First-principles data

compound, symmetry, theory, lowest optical phonon frequency at Γ (imaginary shown as negative) [cm-1], average lattice thermal conductivity at 300 K [W/m-K], κL perpendicular to c at 300 K [W/m-K], lattice thermal conductivity κL along c at 300 K [W/m-K], lattice thermal conductivity (κxx + κyy + κzz)/3 at 300 K with one isotope per element [W/m-K]
Cd3Zn4S7, R3m, PET-OMat-S (machine-learned potential), 27.51, 7.646, 7.749, 7.439, 7.924